{"compound": "Ag3PtCl2F6", "space_group": "C2/m, no. 12", "method": "HSE06", "max abs(m) in Ag atomic spheres [μ_B]": 0.26, "max abs(m) in Cl atomic spheres [μ_B]": 0.12}